DFT results

* Si_Mo substitutional defect in amorphous MoN, mean across local environments, one per site: PBEsol on r²SCAN geometries (remark: not checked against measurements; a learned potential made the glass; some hops don't start from their lowest state; only 1 site gave a value; sites were chosen for an easy hop of the host's atom) binding energy to a neighboring Mo vacancy (positive = attractive) 0.76 eV, vacancy-hop activation energy relative to Mo self-diffusion (migration barrier difference minus binding energy) -1.56 eV
* W on Mo's site in amorphous MoN, mean over sites: RPBE on r²SCAN geometries (remark: not checked against measurements; a learned potential made the glass; sites were chosen for an easy hop of the host's atom) binding energy to a neighboring Mo vacancy (positive = attractive) 0.07 eV, hopping barrier to a neighbouring vacant Mo site 1.39 eV, vacancy-hop activation energy relative to Mo self-diffusion (migration barrier difference minus binding energy) 0.06 eV
* Rh_Mo substitutional defect in amorphous Mo2C, mean across local environments, one per site: RPBE on r²SCAN geometries (remark: not checked against measurements; a learned potential made the glass; sites were chosen for an easy hop of the host's atom) binding energy to a neighboring Mo vacancy (positive = attractive) 0.24 eV, hopping barrier to a neighbouring vacant Mo site 0.62 eV, vacancy-hop activation energy relative to Mo self-diffusion (migration barrier difference minus binding energy) -0.44 eV